Simulation summary

Q: What does DFT-r2SCAN give for Co (cobalt) in #194 (under uniaxial compression along [10-10], all other stress components relaxed) (remark: past the peak, where the crystal may have given way)?
A: The true compressive stress (at 3.2% compressive strain) is 4.35 GPa.